Calculated properties

Calculations on UFe₃B₂(0001) surface (#191) (terminated by a half-occupied layer of Fe, with UB₂ beneath) with r2SCAN meta-GGA yield a γ_surf of 2.89 J m⁻².